Calculations on hexagonal AgLaSi [P6_3/mmc, No. 194] with DFT-r2SCAN yield a volume of 24 Å³ per atom.

Calculations on Cu(111) (ε = +2%, T = 100 °C, p = 10000 Pa) with PBE yield a lowest exchange energy with the second layer of 0.00 eV, a barrier of O + H of 1.13 eV and a log10 of the cleaning time in seconds of 1.63.